First-principles data

DFT-PBEsol gives ZrTiSe4 [I-4m2] (+1.5% uniaxial strain along [100]) (remark: doubtful) a density of states within about 0.2 eV of the Fermi level of 0.239 states/eV per atom.
DFT-r2SCAN gives CuZr [Cm] (+2.4% strain along [100], no Poisson relaxation) a density of states within about 0.2 eV of the Fermi level of 0.941 states/eV per atom.
r2SCAN+D3(BJ) gives GeS<sub>2</sub> [Ibam] ((001)-plane biaxial strain: +2.4%) a mean electron mass of 0.71 m_e.
DFT (LDA) gives La<sub>3</sub>FeAl<sub>2</sub>O<sub>9</sub> [P4/mmm] a net moment of 0.16 μB/atom.
SevenNet-0 (machine-learned potential) gives ZrHf<sub>3</sub>O<sub>8</sub> [Immm] a volume of 12.9 Å³/atom.
DFT-PBE gives Pt3NiGeSi3 [Pm] (at 16 GPa) a density of states within about 0.2 eV of the Fermi level of 0.246 states/eV per atom.
DFT-HSE06 predicts that Ge<sub>3</sub>Si [P-6m2] (+1% uniaxial deformation along [0001]) has a computed band gap of 0.67 eV.
DFT-r2SCAN predicts that Y2HfGeO7 [Cm] has a mean electron mass of 0.60 m_e.